DFT results

compound  space group  system  functional  remark  result
TaMoGe2Si2  -  (100)-oriented slab, about 8 Å thick (on the ordered crystal's own axes), with Ti for the outermost Ge  WC  -  average DOS within approximately ±0.2 eV of the Fermi level 0.672 states/eV per atom
indium(10-10)  P6_3/mmc  8.6 Å film  PBEsol  -  average DOS within approximately ±0.2 eV of the Fermi level 0.509 states/eV per atom
B2 NiAl  Pm-3m  (110) surface, 8.1 Å film  AM05  -  average DOS within approximately ±0.2 eV of the Fermi level 0.492 states/eV per atom
Cr  Im-3m  (110) surface, 10.1 Å film  PBE  doubtful  average DOS within approximately ±0.2 eV of the Fermi level 0.974 states/eV per atom
LaB6  Pm-3m  (111) surface, 11.9 Å film  r2SCAN+rVV10  -  average DOS within approximately ±0.2 eV of the Fermi level 0.115 states/eV per atom
dhcp Co  P63/mmc  (0001) surface, 6.0 Å film  PBEsol  -  average DOS within approximately ±0.2 eV of the Fermi level 1.176 states/eV per atom; degree of spin polarisation around EF -73.76 %; highest spin moment of any atom 1.651 μB
PtTe(11-20)  R-3m  6.0 Å film  PW91  -  average DOS within approximately ±0.2 eV of the Fermi level 0.680 states/eV per atom
Al2InGaTe3Se  Immm  -  PBEsol  -  average DOS within approximately ±0.2 eV of the Fermi level 0.386 states/eV per atom
ordered ReSi0.5Ge0.5(001)  P2_1  9.7 Å film  r2SCAN  -  average DOS within approximately ±0.2 eV of the Fermi level 0.642 states/eV per atom
PtAu(10-10)  R-3m  4.1 Å film  r2SCAN  -  average DOS within approximately ±0.2 eV of the Fermi level 0.895 states/eV per atom
B2 cobalt monosilicide(110)  -  11.7 Å film  LDA  -  average DOS within approximately ±0.2 eV of the Fermi level 0.776 states/eV per atom; degree of spin polarisation around EF -10.92 %; highest spin moment of any atom 0.400 μB
TiSTe  P3m1  sheet, 1 layer  PBE+D3(BJ)  -  average DOS within approximately ±0.2 eV of the Fermi level 0.446 states/eV per atom
W2Mo  I4/mmm  -  PBEsol  -  average DOS within approximately ±0.2 eV of the Fermi level 0.521 states/eV per atom; average band velocity magnitude at EF 7.200 10⁵ m/s
AuGe2(311)  Fm-3m  9.3 Å film  PBE  -  average DOS within approximately ±0.2 eV of the Fermi level 0.334 states/eV per atom
NaCl-type hafnium carbide(001)  -  11.6 Å film  PBEsol  -  average DOS within approximately ±0.2 eV of the Fermi level 0.147 states/eV per atom
TaSTe  R3m  2D form, 2 layers  revPBE  -  average DOS within approximately ±0.2 eV of the Fermi level 0.986 states/eV per atom